A Ru(In) center in bixbyite In2O3 (charge +1, spin 1, on the In site with 6 O at a mean 2.18 Å, about Ci symmetry, nucleus: Ru with 6 O at 1.97 to 2.05 Å, part of the defect and with the most spin) was studied in DFT-HSE06 (remark: transition-metal guests' couplings missed their lab check; the orbital term is left out, and may be large), where its isotropic ¹⁰¹Ru hyperfine coupling a equals 75.0 MHz and its axial ¹⁰¹Ru hyperfine coupling b (A∥ = a + 2b) equals -18.3 MHz.
Within PBEsol on HSE06 geometries, a Ru(C) center in diamond (C) (charge -1, spin 1/2, about C3v symmetry, nucleus: Ru with 12 C at 1.81 to 2.58 Å, part of the defect and with the most spin) (remark: transition-metal guests' couplings missed their lab check; the orbital term is left out, and may be large) is found to have an isotropic ¹⁰¹Ru hyperfine coupling a of -11.2 MHz and an axial ¹⁰¹Ru hyperfine coupling b (A∥ = a + 2b) of -41.2 MHz.